Compound & Space group & Theory & Electronic DOS in a window of about ±0.2 eV centered on the Fermi energy [states/eV per atom] \\
\hline
orthorhombic Ti$_3$Nb$_3$Ir$_2$ & Pmm2, #25 & LAK & 0.801 \\